Task: estimate the r²SCAN+rVV10 result for MoO$_2$F$_2$ in Cmcm.
Answer: formation enthalpy -2.45 eV/atom
Measurements on MoO2F2 (phase not stated) find a formation enthalpy of -1200 kJ/mol (298 K).

Q: What does DFT (PBE) give for Ba$_2$SnBi$_2$ intermetallic in Imm2?
A: The formation enthalpy is -0.72 eV/atom.

Q: What does r²SCAN+rVV10 give for RbSrBi intermetallic in P4/nmm?
A: The formation enthalpy is -0.86 eV/atom.

Task: estimate the r2SCAN meta-GGA result for CoRh2Sn3 in Amm2.
Answer: formation enthalpy -0.29 eV/atom

Q: What does DFT (PBE) give for PdCuZn$_2$ intermetallic in Fm-3m?
A: The formation enthalpy is -0.31 eV/atom.

Q: What does r2SCAN meta-GGA give for TiCuGa intermetallic in P6$_3$/mmc?
A: The formation enthalpy is -0.38 eV/atom.

Q: What does r2SCAN meta-GGA give for potassium barium osmium phosphide (KBaOs$_4$P$_4$) in Cmmm?
A: The formation enthalpy is -0.65 eV/atom.

Q: What does r²SCAN+rVV10 give for cesium nickel fluoride (Cs$_2$NiF$_6$) in Fm-3m?
A: The formation enthalpy is -2.54 eV/atom.

Task: estimate the r2SCAN meta-GGA result for lithium nickel hydride (LiNiH) in P4/mmm.
Answer: formation enthalpy -0.10 eV/atom

Task: estimate the r²SCAN+rVV10 result for zirconium sulfide (Zr$_2$S) in P6$_3$/mmc.
Answer: formation enthalpy -1.18 eV/atom

Q: What does r²SCAN+rVV10 give for lithium bismuth sulfide (Li$_3$BiS$_3$) in Pmn2$_1$?
A: The formation enthalpy is -1.10 eV/atom.

Q: What does r2SCAN meta-GGA give for ThGeO$_4$ in Ama2 (ISPIN = 1)?
A: The formation enthalpy is -2.94 eV/atom.

Task: estimate the r2SCAN meta-GGA result for LaZnSn intermetallic in P-6m2.
Answer: formation enthalpy -0.72 eV/atom

Task: estimate the r2SCAN meta-GGA result for cesium potassium scandium oxide (CsKSc$_2$O$_4$) in Pm.
Answer: formation enthalpy -2.87 eV/atom

Task: estimate the r²SCAN+D3 result for GaSrSiH in P-3m1.
Answer: formation enthalpy -0.53 eV/atom

Q: What does r2SCAN meta-GGA give for Mg$_2$Ir$_3$Al$_2$ intermetallic in I4/mmm?
A: The formation enthalpy is -0.78 eV/atom.